crystal; symmetry; functional; mean electron effective mass [electron masses]
MgCd2STe2; C2; TASK; 0.18